- ordered In0.25Ga0.75Se (P2/m), nanosheet, 1L nanosheet: r2SCAN+D3(BJ) (remark: doubtful) valence band maximum below the vacuum level 6.15 eV
- AgAs2AuBa2 (P-6m2), (11-20) facet, 9.1 Å thick film: hybrid DFT (HSE06) valence band maximum below the vacuum level 3.62 eV
- Bi3InSb2Te9 (Cm), sheet, 2 layers: HSE06+D3(BJ) (remark: doubtful) valence band maximum below the vacuum level 5.40 eV
- S10Sn4Zr, P_S center (site 2 of 5) in a sheet, substituted fraction x = 1/20: DFT (r2SCAN) (remark: doubtful) valence band maximum below the vacuum level 6.54 eV